- CaCdCu4Si2Te8 (Amm2): HSE06 D_calc 5.287 g/cm3, ⟨d_NN⟩ 2.601 Å, cell parameter a 8.986 Å, length of lattice vector b 8.939 Å, c lattice constant 11.60 Å, avg. distance from Ca to its 4 NNs 3.024 Å
- GeNbTa4 (Amm2): r2SCAN D_calc 14.07 g/cm3, ⟨d_NN⟩ 2.807 Å, cell parameter a 3.479 Å, length of lattice vector b 4.472 Å, c lattice constant 13.49 Å, avg. distance from Nb to its 8 NNs 2.838 Å
- LiZrCu2Au2 (Imm2): r2SCAN D_calc 10.60 g/cm3, ⟨d_NN⟩ 2.654 Å, cell parameter a 4.956 Å, c lattice constant 7.170 Å, avg. distance from Cu to its 6 NNs 2.540 Å, avg. distance from Au to its 6 NNs 2.624 Å
- Al3Ga2InRb4 (Imm2): HSE06 D_calc 3.467 g/cm3, ⟨d_NN⟩ 3.027 Å, cell parameter a 6.394 Å, length of lattice vector b 15.55 Å, c lattice constant 6.525 Å, avg. distance from Al to its 4 NNs 2.687 Å
- Bi4CsRb3Sn4 (Cm): r2SCAN D_calc 5.610 g/cm3, ⟨d_NN⟩ 3.264 Å, cell parameter a 28.83 Å, length of lattice vector b 4.588 Å, c lattice constant 7.911 Å, β angle of the conventional unit cell 105.9 degrees
- Hg4S2SeTe (Amm2): r2SCAN D_calc 7.603 g/cm3, ⟨d_NN⟩ 2.630 Å, cell parameter a 4.359 Å, length of lattice vector b 8.723 Å, c lattice constant 12.33 Å, avg. distance from Hg to its 4 NNs 2.672 Å
- C3Si7Sn2 (Cm): r2SCAN D_calc 3.938 g/cm3, ⟨d_NN⟩ 2.068 Å, cell parameter a 13.62 Å, length of lattice vector b 3.524 Å, c lattice constant 8.519 Å, β angle of the conventional unit cell 104.2 degrees
- Mn2PdPtTe8 (C2/m): PBEsol D_calc 8.271 g/cm3, ⟨d_NN⟩ 2.625 Å, cell parameter a 10.77 Å, length of lattice vector b 7.795 Å, c lattice constant 8.667 Å, β angle of the conventional unit cell 127.8 degrees
- Ga2Pb7 (P-31m): r2SCAN D_calc 10.14 g/cm3, ⟨d_NN⟩ 3.345 Å, cell parameter a 5.980 Å, c lattice constant 8.404 Å, avg. distance from Ga to its 12 NNs 3.397 Å
- HfSc5Au8 (Cmmm): r2SCAN D_calc 12.13 g/cm3, ⟨d_NN⟩ 2.816 Å, cell parameter a 5.060 Å, length of lattice vector b 21.16 Å, c lattice constant 5.060 Å, avg. distance from Sc to its 5 NNs 2.823 Å
- AgIrNi5Pt (I212121): PBEsol D_calc 13.34 g/cm3, ⟨d_NN⟩ 2.524 Å, cell parameter a 5.155 Å, length of lattice vector b 5.157 Å, c lattice constant 14.77 Å, avg. distance from Ni to its 12 NNs 2.588 Å
- BCl2H8InNa4O8 (P-4m2): HSE06 D_calc 2.467 g/cm3, ⟨d_NN⟩ 1.379 Å, cell parameter a 7.549 Å, c lattice constant 5.015 Å, avg. distance from B to its 4 NNs 1.480 Å, avg. distance from In to its 4 NNs 2.049 Å
- AlAs8Ga3Sr6 (P1): HSE06 D_calc 4.634 g/cm3, ⟨d_NN⟩ 2.684 Å, cell parameter a 6.834 Å, length of lattice vector b 8.584 Å, c lattice constant 8.586 Å, avg. distance from Ga to its 4 NNs 2.511 Å
- Ag2Ga2Se3Te (P1): r2SCAN D_calc 5.734 g/cm3, ⟨d_NN⟩ 2.471 Å, cell parameter a 7.182 Å, length of lattice vector b 7.377 Å, c lattice constant 8.332 Å, avg. distance from Te to its 4 NNs 2.719 Å
- Mg8CuAuO10 (P4/m): r2SCAN D_calc 5.244 g/cm3, ⟨d_NN⟩ 2.066 Å, cell parameter a 6.838 Å, c lattice constant 4.165 Å, avg. distance from Cu to its 6 NNs 2.194 Å, avg. distance from Au to its 6 NNs 2.253 Å
- Sr4Zn2Sb3P (Cm): HSE06 D_calc 4.801 g/cm3, ⟨d_NN⟩ 2.843 Å, cell parameter a 14.79 Å, length of lattice vector b 6.634 Å, c lattice constant 6.887 Å, β angle of the conventional unit cell 116.0 degrees
- B3Ga5Ta2W4 (C2): r2SCAN D_calc 12.63 g/cm3, ⟨d_NN⟩ 2.184 Å, cell parameter a 5.219 Å, c lattice constant 4.815 Å, β angle of the conventional unit cell 90.83 degrees, avg. distance from B to its 2 NNs 2.015 Å
- Mo2O6U (C2/m): PBEsol D_calc 7.665 g/cm3, ⟨d_NN⟩ 1.996 Å, cell parameter a 9.763 Å, length of lattice vector b 3.703 Å, c lattice constant 7.395 Å, β angle of the conventional unit cell 121.5 degrees
- MgZnGaPN4 (Pc): HSE06 D_calc 4.742 g/cm3, ⟨d_NN⟩ 1.777 Å, cell parameter a 5.088 Å, length of lattice vector b 5.567 Å, c lattice constant 7.933 Å, β angle of the conventional unit cell 129.8 degrees
- ClCs4F3 (Pm-3m): PBEsol D_calc 4.164 g/cm3, ⟨d_NN⟩ 3.145 Å, cell parameter a 6.290 Å, avg. distance from F to its 6 NNs 3.145 Å, avg. distance from Cl to its 6 NNs 3.145 Å
- Al8Co3Cu2Ni2Pt (I4mm): r2SCAN D_calc 7.042 g/cm3, ⟨d_NN⟩ 2.486 Å, cell parameter a 4.100 Å, c lattice constant 23.35 Å, avg. distance from Co to its 8 NNs 2.494 Å, avg. distance from Pt to its 8 NNs 2.559 Å
- Ti7NbMo2Ni2 (I4mm): r2SCAN D_calc 6.620 g/cm3, ⟨d_NN⟩ 2.659 Å, cell parameter a 4.411 Å, c lattice constant 19.01 Å, avg. distance from Ti to its 14 NNs 2.905 Å, avg. distance from Nb to its 14 NNs 2.900 Å
- Ga2GeSn5Ti4 (Cm): r2SCAN D_calc 7.210 g/cm3, ⟨d_NN⟩ 2.793 Å, cell parameter a 7.741 Å, length of lattice vector b 7.933 Å, c lattice constant 7.727 Å, β angle of the conventional unit cell 104.5 degrees
- Mg3S2Se (Pm): HSE06 D_calc 2.514 g/cm3, ⟨d_NN⟩ 2.468 Å, cell parameter a 7.063 Å, length of lattice vector b 4.080 Å, c lattice constant 10.18 Å, β angle of the conventional unit cell 103.4 degrees
- BaGa2O4 (P6322): HSE06 D_calc 5.049 g/cm3, ⟨d_NN⟩ 1.979 Å, cell parameter a 5.328 Å, c lattice constant 9.119 Å, avg. distance from Ga to its 4 NNs 1.831 Å
- Mg4Si3GeP2As6 (P1): HSE06 D_calc 3.462 g/cm3, ⟨d_NN⟩ 2.371 Å, cell parameter a 6.727 Å, length of lattice vector b 6.776 Å, c lattice constant 8.307 Å, avg. distance from Si to its 4 NNs 2.330 Å
- Cu4Cd3SnBi4 (P-43m): PBEsol D_calc 9.526 g/cm3, ⟨d_NN⟩ 2.792 Å, cell parameter a 6.459 Å, avg. distance from Sn to its 4 NNs 2.783 Å, avg. distance from Cd to its 4 NNs 2.802 Å
- P4Ta3Ti (C2): r2SCAN D_calc 9.450 g/cm3, ⟨d_NN⟩ 2.513 Å, cell parameter a 4.698 Å, length of lattice vector b 11.38 Å, c lattice constant 4.697 Å, β angle of the conventional unit cell 90.11 degrees
- BGa2MnTiY2 (Cm): r2SCAN D_calc 5.350 g/cm3, ⟨d_NN⟩ 2.367 Å, cell parameter a 11.50 Å, length of lattice vector b 3.881 Å, c lattice constant 7.330 Å, β angle of the conventional unit cell 125.2 degrees
- VNi2Ru2Si3 (P-4m2): PBEsol D_calc 7.849 g/cm3, ⟨d_NN⟩ 2.406 Å, avg. distance from Ru to its 14 NNs 2.691 Å, avg. distance from Ni to its 14 NNs 2.698 Å
- Cu3Ni2Ti (R3m): r2SCAN D_calc 8.208 g/cm3, ⟨d_NN⟩ 2.455 Å, cell parameter a 4.656 Å, c lattice constant 11.50 Å, avg. distance from Cu to its 6 NNs 2.333 Å, avg. distance from Ni to its 6 NNs 2.532 Å
- RbK3In4Sb4H4 (R3m): HSE06 D_calc 4.014 g/cm3, ⟨d_NN⟩ 2.335 Å, cell parameter a 9.152 Å, c lattice constant 19.73 Å, avg. distance from K to its 3 NNs 2.843 Å, avg. distance from Rb to its 3 NNs 2.928 Å